* Cs4ThO4 (C2/m): DFT (r2SCAN) formation enthalpy -2.2 eV/atom
* PdLi2I6 (C2/m): r²SCAN+rVV10 formation enthalpy -0.6 eV/atom
* LaBeSi (I41md): DFT (r2SCAN) formation enthalpy -0.6 eV/atom
* Hg2AsI (Pmma): r²SCAN+D4 formation enthalpy -0.2 eV/atom
* KHgAs (P63/mmc): r²SCAN+rVV10 formation enthalpy -0.5 eV/atom
* ThAu2F6 (P-62m): DFT (r2SCAN) formation enthalpy -2.5 eV/atom
* CdHgMg2 (Pmm2): DFT (r2SCAN) formation enthalpy -0.2 eV/atom
* Pt2BaRa (P-6m2): DFT-PBEsol formation enthalpy -0.7 eV/atom